crystal; symmetry; case; method; remark; result
L12 VPd3; -; -; PBEsol; -; formation energy from the elements -0.2 eV atom⁻¹
Co1 Pd1 Si2; P21; -; PBE; -; V/N 13 A^3/atom
K2 Nb1 O6 Ta1; P4/mmm; -; LDA; -; formation energy from the elements -3.0 eV atom⁻¹
Al1 In5 P2 Sb4; P3m1; -; PET-OMAD-S (machine-learned potential); -; formation energy from the elements -0.1 eV atom⁻¹
Ge1 O8 Si3; Immm; (010) plane strained biaxially by +3%; rev-vdW-DF2; -; harmonic mean of the directional hole effective masses 1.302 m₀
Li4 Mn3 Nb3 O16 Te2; Cm; -2.4% axial strain in the [010] direction; r2SCAN; not the ground state; "highest spin moment of any atom 4.119 μB; strain energy 6.721 meV atom⁻¹; uniaxial stress σ (positive in tension) -3.141 GPa"
Se2 Sn1 Zn1; -; two-dimensional structure; r2SCAN; -; effective mass of electrons 0.44 m₀
As2 Au1 Ba1 In1; P3m1; +3% axial strain in the [0001] direction; PBEsol; -; "strain energy 4.366 meV atom⁻¹; uniaxial stress σ (positive in tension) 1.812 GPa"